Q: What does r²SCAN+rVV10 give for MgGa2TeSe3 [P1]?
A: The elastic constant C$_{45}$ is -0.7 GPa, the elastic constant C$_{46}$ is -0.7 GPa and the elastic constant C$_{56}$ is 1.1 GPa.